formula & theory & valley splitting at the valence band maximum (r2SCAN) [meV] \\
\hline
cubic gallium(III) arsenide & r2SCAN with spin-orbit coupling & 0.000 \\